Task: estimate the r2SCAN result for Ni2BaTe2 [I4/mmm, no. 139].
Answer: photon-energy span of the optically clear window above the lowest-lying plasmon mode 0.00 eV, photon-energy span of the hyperbolic band 0.07 eV, chroma 6, L* 62, CIELAB a* 6 and b* 1

Task: estimate the r2SCAN result for AgCs2GeBr4Cl2 [I4/mmm, no. 139].
Answer: logarithmic average phonon frequency ω_log in r2SCAN 5.4 meV, intrinsic London penetration depth calculated with r²SCAN 138 nm, r2SCAN superconducting coherence length in the clean limit 42 nm, superconducting gap variation over the Fermi surface (r2SCAN) 29 % and twice the first moment of the Eliashberg function α²F(ω) in r2SCAN 81 meV²

Q: What does a model fitted to full electron-phonon transport (PBEsol, on bands fitted to HSE06's) give for CdNa2O2 [I4/mmm, no. 139] (carriers: electrons)?
A: The optimal orientation-averaged n-type S²σ from a model fitted to full e-ph matrix elements is 2.9 μW/(cm K²).

Task: estimate the r2SCAN result for TlPtRb [P2_1/m, no. 11].
Answer: magnetization M 0.0 μB/atom

Q: What does r2SCAN give for TaNS [R-3m] (remark: without LO-TO splitting)?
A: The top zone-centre optical mode is 632 cm^-1.

Q: What does anisotropic Eliashberg theory in PBEsol give for CuLaSi3 [I4mm, no. 107]?
A: The superconducting critical temperature Tc (anisotropic Migdal–Eliashberg) is 2.5 K.

Q: What does r2SCAN give for Ca3K2Si3O10 [P-1, no. 2] (remark: without LO-TO splitting)?
A: The top zone-centre optical mode is 1076 cm^-1.

Q: What does self-consistent phonons (a learned potential corrected by r²SCAN+rVV10, on DFT's structure as the potential relaxed it when warm) give for MgBe2Cl6 [C2/c] (temperature: 300)?
A: The static frequency of the softest supercell mode at 300 K from SCPH with an r2SCAN-corrected MLIP is 44 cm^-1, the lowest static phonon frequency among unit-cell-doubling modes at 300 K from SCPH using an r²SCAN-corrected interatomic potential is 44 cm^-1, the static SCPH frequency of the lowest zone-center optical mode at 300 K using an r2SCAN-corrected MLIP is 73 cm^-1, the anharmonicity score σ^A with quantum zero-point fluctuations at 300 K from SCPH using an r2SCAN-corrected machine-learned potential is 0.28, the equilibrium volume at 300 K (SCPH, r2SCAN-corrected MLIP) is 20.64 A^3/atom and the vibrational free energy F_vib at T = 300 K (SCPH, r²SCAN-corrected ML potential) is 8.8 meV per atom.

Q: What does r2SCAN give for Th2InH4 [I4/mcm]?
A: The electrical resistivity of a square nanowire 8 nm wide at 300 K (r2SCAN) is 34.0 μΩ-cm.

Task: estimate the rev-vdW-DF2 result for CdMgLi2Sb2 [I-42d, no. 122].
Answer: D_calc 4.44 g/cm³ and formation energy with respect to competing phases 0 meV per atom

Task: estimate the r2SCAN result for rutile SnO2 [P42/mnm] (temperature: 300).
Answer: lattice contribution to the thermal conductivity at 300 K, maximized over direction (Boltzmann equation, r2SCAN functional) 59.90 W/mK, r2SCAN phonon thermal conductivity κph in the direction of poorest heat conduction at 300 K 39.26 W/mK, κL,max/κL,min (r2SCAN, 300 K) 1.5, lattice contribution to the thermal conductivity at 300 K (directional average, single isotope per element, r2SCAN + BTE) 48.76 W/mK, r2SCAN BTE mode-averaged phonon linewidth normalized by frequency at 300 K 0.7 % and cutoff MFP giving half of the total lattice thermal conductivity at 300 K by the BTE with the r2SCAN meta-GGA 80.3 nm

Task: estimate the r2SCAN result for HfMgN2 [R-3m, no. 166].
Answer: magnetization M 0.0 μB/atom